Simulation summary

crystal & symmetry & system & method & calculated minimum vertical band gap [eV] & strain energy per atom [meV/atom] & uniaxial tensile stress (negative in compression) [GPa] \\
\hline
AlSc2N3 & I4/mmm & uniaxially strained by +1.5% along [001] & HSE06 & 1.511 & 2.252 & 4.603 \\